Calculated properties

With r2SCAN+U, we obtain for MnZnCs2F6 in Fm-3m, No. 225 a formation energy of -2.9 eV per atom.

Calculations on La3MnGa3Ge2 in P-62m with DFT-r2SCAN yield a formation energy of -0.7 eV per atom.

With DFT-r2SCAN, we obtain for Ir2NiFe4 in C2/c, No. 15 a formation energy of 0.0 eV per atom.

With r2SCAN+rVV10, we obtain for PuTl5Te4 in C2/m, No. 12 a formation energy of -0.6 eV per atom.

Calculations on C4H8CuN2O6 in P21/c with r2SCAN+U+rVV10 yield a formation energy of -0.7 eV per atom.

Calculations on Pd2AsTe in P-6m2, No. 187 with DFT-r2SCAN yield a formation energy of -0.3 eV per atom.

With DFT-r2SCAN, we obtain for In12Ir6Sr in R-3m, No. 166 a formation energy of -0.3 eV per atom.

With DFT-r2SCAN, we obtain for La3IrIn2 in Cmmm a formation energy of -0.6 eV per atom.

With DFT-r2SCAN, we obtain for edenharterite PbTlAs3S6 a formation energy of -0.3 eV per atom.

With DFT-r2SCAN, we obtain for RhRuZrMg in P4mm, No. 99 a formation energy of -0.6 eV per atom.

Calculations on MgMnRh2C in P4/mmm with DFT-r2SCAN yield a formation energy of -0.3 eV per atom.

With r2SCAN+U, we obtain for Mn2Ti3Nb(PO4)6 in R3 a formation energy of -2.7 eV per atom.

With r2SCAN+rVV10, we obtain for ScPSe3S in P-1, No. 2 a formation energy of -0.9 eV per atom.

With DFT-r2SCAN, we obtain for BaK4Ge3O9 in C2, No. 5 a formation energy of -2.1 eV per atom.

With r2SCAN+rVV10, we obtain for Cs2TeI4Br2 in I4/mmm, No. 139 a formation energy of -1.0 eV per atom.

With DFT-r2SCAN, we obtain for W4VNb5 in P4/mmm, No. 123 a formation energy of 0.0 eV per atom.

With DFT-r2SCAN, we obtain for BaSr2Si3O9 in P-1 a formation energy of -3.3 eV per atom.

With DFT-r2SCAN, we obtain for CaAc2RhO6 in P21/c a formation energy of -2.8 eV per atom.

With r2SCAN+U, we obtain for TlAg2UCl8 in P-1 a formation energy of -1.3 eV per atom.

Calculations on Mo2PrTlO8 in Pbcn, No. 60 with DFT-r2SCAN yield a formation energy of -2.4 eV per atom.

With r2SCAN+U, we obtain for NaCu2AcF8 in I422 a formation energy of -2.9 eV per atom.

Calculations on MgTaRuRh in F-43m with DFT-r2SCAN yield a formation energy of -0.6 eV per atom.

Calculations on Zn5Mn4 in I4/mmm, No. 139 with DFT-r2SCAN yield a formation energy of -0.1 eV per atom.

Calculations on C24H30N8O6S2 in P-1 with r2SCAN+rVV10 yield a formation energy of -0.2 eV per atom.